Calculated properties

DFT-PBEsol gives a single In adatom on Ru(10-10) a distance to the nearest Ru atom (at its lowest site) of 2.76 Å, a height above the clean surface's outermost atom (at its lowest site) of 1.78 Å, a Bader charge (at its lowest site) of 0.33 e and a magnitude of its Hirshfeld spin moment (at its lowest site) of 0.00 μB.